| Crystal | Space group | Case | Functional | Remark | Result |
|---|---|---|---|---|---|
| rhombohedral Co3 Pt2 | R-3m | - | GGA-PBEsol | - | DOS within ~0.2 eV of E<sub>F</sub> 0.974 states/eV per atom; near-E<sub>F</sub> spin polarization -63.07 %; shear modulus (VRH average) 123.1 GPa; aggregate Young's modulus Y (VRH) 317.5 GPa; second-order elastic constant C<sub>11</sub> 460.6 GPa; second-order elastic constant C<sub>12</sub> 170.1 GPa |
| trigonal As1 Ga4 P3 | P3m1 | +0.5% biaxial strain in the (11-20) plane | r²SCAN | - | calculated lowest direct band-gap energy E<sub>dir</sub> 1.374 eV |
| SrPdP | P-6m2 | - | r²SCAN | without LO-TO splitting | highest phonon wavenumber at q = 0 (without LO–TO splitting) 298 cm⁻¹ |
| tetragonal Cu3 Sb1 Te4 | I-42m | - | HISS | - | DOS within ~0.2 eV of E<sub>F</sub> 0.062 states/eV per atom |